With r2SCAN, we obtain for Ir replacing In in bixbyite In$_{2}$O$_{3}$ (charge 0, on the In site with 6 O at 2.18 Å, atom: In with 6 O at 2.14 to 2.22 Å, 3.3 Å from the defect) a Bader charge of In (ground state) of 1.91 e and a change in the Bader charge of In (from the perfect crystal) of -0.02 e.

With r²SCAN on r²SCAN+rVV10 geometries, we obtain for an In atom (bonded to 3 Cl, and to 2 O of the surface) of intact adsorbed InCl3 on InGaZnO$_{4}$ (amorphous, 6.9 surface OH per nm²) (coverage 0.86 per nm²) (remark: one small patch, and a learned potential made the glass; the surface is metastable, as it has a lower form; partly dissociated, with a bond stretched by over 18%; a bond of the surface opens) a Bader charge of In (ground state) of 1.77 e, a Bader charge of In (with the core hole, counting its charge) of 2.17 e and an adsorbate's gain of Bader electrons with the core hole (which overstates the charge transfer) of 0.27.